First-principles data

Task: estimate the hybrid DFT (HSE06) result for elemental mercury (space group Cmmm, No. 65).
Answer: calculated band gap 0.00 eV
In experiments on Hg (solid), the band gap is 0 eV (a metal, no gap).

Q: What does DFT (r2SCAN) give for ScCuSrS₃ (space group C2/m, No. 12)?
A: The hole mass (along b) is 0.39 m_e, the hole mass (at 3° from c) is 1.2 m_e and the hole mass (at 3° from the normal to the bc plane) is 9.0 m_e.

Q: What does DFT (r2SCAN) give for IrGaInO₆ (space group P-31c, No. 163)?
A: The largest spin moment within a sphere is 1.03 μB.

Task: estimate the DFT (r2SCAN) result for Al₁₂Ni₆Ba (space group R-3m, No. 166).
Answer: interband ε2 (0.5 eV) 91, interband ε2 (0.75 eV) 53, interband ε2 (1 eV) 36, interband ε2 (1.25 eV) 31, interband ε2 (1.5 eV) 29 and interband ε2 (2 eV) 27

Task: estimate the DFT (r2SCAN) result for SrIr2Zn5 (space group Immm).
Answer: electrons per atom (filled shells, Ir 5d) 8.7, band centre from the Fermi level (filled shells, Ir 5d) -2.40 eV, electrons per atom (filled shells, Zn 3d) 10 and band centre from the Fermi level (filled shells, Zn 3d) -7.18 eV

Task: estimate the r²SCAN+rVV10 result for C₁₄H₁₂BrNO₄ (space group C2, No. 5).
Answer: energy above hull 221 meV/atom, cohesive energy 5.09 eV/atom and density 1.72 g/cm³

Q: What does r²SCAN+rVV10 give for Na2U3S8 (space group C2/m)?
A: The mean Bader charge (Na) is 0.88 e, the mean Bader charge (U) is 2.17 e and the mean Bader charge (S) is -1.03 e.

Q: What does r²SCAN+U give for V₃Tl₂KF₁₂ (space group R-3m, No. 166)?
A: The magnetisation is 0.25 T.